First-principles data

## the reaction cyclo[C(CH2CH3)(SiI3)CHCHCHCH]* → (EtCp)* + SiI3* on Ni/Si-terminated NiSi(111)
rev-vdW-DF2 results
remark: the saddle is mainly another motion than the bond's breaking; further bonds break past the saddle
breaking C-Si bond distance at the TS: 2.01 Å
imaginary frequency of the transition state (magnitude, rigid slab): 24 cm-1
net QTAIM charge on the adsorbate in the transition state: -1.44 e
zero-point energy correction to the forward activation energy: -0.03 eV

## the reaction SiC* → C* + Si* on Si-terminated C54-TiSi2(111)
rev-vdW-DF2 results
breaking C-Si bond distance at the TS: 3.44 Å
imaginary frequency of the transition state (magnitude, rigid slab): 84 cm-1
net QTAIM charge on the adsorbate in the transition state: -2.25 e
zero-point energy correction to the forward activation energy: -0.02 eV